amorphous oxide with a metal composition of In:Ga:Zn = 3:1:2, O atom (bonded to 3 In and 1 Zn; 2.62 Å from the defect) at an O vacancy holding two H (charge +2; as one H on metal and a hydroxyl; the missing O was bonded to 4 In; nearest metals In at 2.1 Å, In at 2.3 Å, In at 2.3 Å, In at 2.6 Å and Ga at 3.5 Å); LAK on r2SCAN geometries (remark: such values missed their lab check; a learned potential made the glass); ¹⁷O quadrupolar coupling constant C_Q: -2.97 MHz
a-InZnO (In:Zn = 2:1), O atom (bonded to 3 In and 1 Zn; 2.85 Å from the defect) at an O vacancy (charge 0; the missing O was bonded to 3 In; nearest metals In at 1.6 Å, In at 2.0 Å, In at 2.1 Å, Zn at 3.6 Å and Zn at 3.6 Å); DFT (r2SCAN) (remark: such values missed their lab check; a learned potential made the glass); ¹⁷O quadrupolar coupling constant C_Q: -2.96 MHz; ηQ: 0.32
amorphous oxide with a metal composition of In:Ga:Zn = 1:1:2, O atom (bonded to 1 In, 1 Ga and 1 Zn; 3.62 Å from the defect) at an O vacancy holding one H (charge -1; as H on metal; the missing O was bonded to 1 In, 1 Ga and 2 Zn; nearest metals In at 1.7 Å, Zn at 2.1 Å, Zn at 2.2 Å, Ga at 2.6 Å and Ga at 3.5 Å); DFT (r2SCAN) (remark: such values missed their lab check; a learned potential made the glass; metals trap two of the electrons, and in HSE06 such forms are almost never as stable as charge +1); ¹⁷O quadrupolar coupling constant C_Q: 3.72 MHz; ηQ: 0.58
amorphous Ga-Zn oxide (Ga:Zn = 5:1), O atom (bonded to 3 Ga; 2.38 Å from the defect) at interstitial H (charge -1; as H on metal; nearest metals Ga at 1.7 Å, Ga at 1.9 Å, Ga at 2.7 Å, Ga at 3.3 Å and Ga at 3.4 Å); DFT (r2SCAN) (remark: such values missed their lab check; a learned potential made the glass; usually not the lowest form at this charge); ¹⁷O quadrupolar coupling constant C_Q: 5.55 MHz; ηQ: 0.43